Relaxed structures from a DFT study of the reaction Si3H8* → SiH3SiH2SiH2* + H* on Si-terminated C54-TiSi2(111) precovered with 10.3 CH3 per nm²

They can include metastable forms and reference structures, such as a clean host or a free molecule. Learned potentials proposed many of the starting structures, and made any amorphous part.

A slab (C14H42Si48Ti24), relaxed in rev-vdW-DF2 with the first 30 atoms held:
128
Lattice="11.8869 0 0 -3.2621 11.4608 0 0 0 27.5" pbc="T T F"
Si 0.07 2.651 6
Si 6.014 2.651 6
Si 2.945 6.471 6
Si 8.889 6.471 6
Si -0.123 10.292 6
Si 5.82 10.292 6
Si 3.042 1.896 6.934
Si 8.986 1.896 6.934
Si -0.026 5.716 6.934
Si 5.917 5.716 6.934
Si 2.849 9.536 6.934
Si 8.792 9.536 6.934
Ti 5.072 0.384 7.256
Ti 11.016 0.384 7.256
Ti 2.004 4.204 7.256
Ti 7.947 4.204 7.256
Ti -1.065 8.024 7.256
Ti 4.879 8.024 7.256
Ti -0.968 3.448 8.19
Ti 4.975 3.448 8.19
Ti 1.907 7.269 8.19
Ti 7.85 7.269 8.19
Ti -1.162 11.089 8.19
Ti 4.782 11.089 8.19
Si 1.062 1.936 8.512
Si 7.005 1.936 8.512
Si 3.937 5.757 8.512
Si 9.88 5.757 8.512
Si 0.868 9.577 8.512
Si 6.812 9.577 8.512
Si 4.028 1.221 9.407
Si 3.768 8.822 9.436
Si -2.173 8.864 9.443
Si 9.937 1.237 9.482
Si 0.965 5.034 9.472
Si 6.928 5 9.468
Si 2.918 3.418 9.669
Si 5.785 7.233 9.654
Si -0.167 7.25 9.7
Si 2.701 11.065 9.674
Si 8.63 11.127 9.722
Si 8.957 3.463 9.835
Si 6.034 2.752 10.539
Si -0.225 10.329 10.468
Si 5.659 10.299 10.516
Si 2.842 6.499 10.7
Si -0.033 2.639 10.768
Si 8.793 6.559 10.794
Ti 7.672 8.838 11.044
Ti 2.098 1.149 11.08
Ti 7.858 1.074 11.055
Ti 4.853 4.914 11.052
Ti -1.034 5.082 11.133
Ti 1.712 8.795 11.094
Ti 1.976 4.276 11.83
Ti 4.787 8.016 11.788
Ti -1.19 8.171 11.829
Ti 5.044 0.376 11.865
Ti 10.695 0.394 11.903
Si 3.994 2.665 12.06
Ti 8.047 4.178 12.059
Si 6.741 6.418 12.181
Si -2.369 10.478 12.24
Si 3.681 10.235 12.306
Si 0.795 6.496 12.696
Si 10.69 3.145 12.855
Si 0 10.257 12.942
H 1.726 1.539 13.04
Si 6.301 2.446 13.046
Si 6.083 9.895 13.039
C 2.398 2.427 13.217
Si 8.861 1.816 13.302
Si 10.005 5.967 13.388
H 3.417 7.965 13.413
H 1.725 3.262 13.548
Si 3.28 5.448 13.612
H -1.979 8.707 13.589
H 5.028 7.252 13.933
H 8.393 7.903 13.904
H 11.192 0.336 13.961
C 7.01 5.654 13.963
C 3.925 7.183 14.035
C 9.476 7.748 13.972
C 2.975 10.745 14.04
C -3.027 11.166 13.963
H 2.926 2.17 14.149
H 7.577 4.681 14.066
H 2.111 11.453 14.06
H 6.003 5.381 14.309
H 1.001 0.319 14.451
H 0.381 2.204 14.618
C -0.256 3.091 14.553
C 0.806 7.051 14.587
H 2.633 9.837 14.555
H 8.611 10.326 14.626
H 3.761 11.223 14.631
H 0.362 3.983 14.725
H 7.462 6.327 14.701
H 1.649 7.734 14.758
H -0.093 7.613 14.865
C -0.095 10.452 14.884
C 5.966 2.506 14.956
H -2.112 7.78 15.031
C 6.13 9.573 14.955
H 4.892 2.687 15.092
H 3.718 7.482 15.074
H 3.205 0.049 15.193
C 8.899 1.504 15.207
C 9.892 5.318 15.219
H 6.66 8.627 15.153
H 9.491 4.303 15.279
H 0.905 6.205 15.284
H 5.107 9.463 15.345
H -1.017 10.008 15.285
H 10.918 3.017 15.378
C 3.37 4.744 15.401
H 0.754 9.937 15.351
H 8.197 0.735 15.547
H 9.903 1.166 15.495
H 6.206 1.561 15.457
H 6.511 3.314 15.466
H 6.628 10.369 15.524
H 2.998 3.723 15.553
H -1.028 5.343 15.738
H 8.676 2.422 15.77
H 4.393 4.804 15.805
H 9.208 5.976 15.77
H 2.752 5.418 16.02
